Calculated properties

formula  space group  method  result
SrMg2GeSi  I4mm  r²SCAN  elastic constant (C11) 116 GPa; elastic constant (C12) 14.9 GPa; elastic constant (C13) 27.7 GPa; elastic constant (C33) 108 GPa; elastic constant (C44) 42.4 GPa; elastic constant (C66) 31.6 GPa
(NH3OH)2TiF6·2H2O  P21/c  r2SCAN+U+rVV10  elastic constant (C11) 35.6 GPa; elastic constant (C12) 16.3 GPa; elastic constant (C13) 28.2 GPa; elastic constant (C22) 61.5 GPa; elastic constant (C23) 28.3 GPa; elastic constant (C33) 66.8 GPa
intermetallic Ag₃Zn₂Ga₂  C2/m, monoclinic  r²SCAN  elastic constant (C11) 114 GPa; elastic constant (C12) 83.8 GPa; elastic constant (C13) 77.2 GPa; elastic constant (C22) 92.2 GPa; elastic constant (C23) 66.4 GPa; elastic constant (C33) 164 GPa
Ge3Sb2O9  P63/m  r2SCAN+rVV10  elastic constant (C11) 105 GPa; elastic constant (C12) 12.4 GPa; elastic constant (C13) 27.1 GPa; elastic constant (C33) 61.7 GPa; elastic constant (C44) 23.1 GPa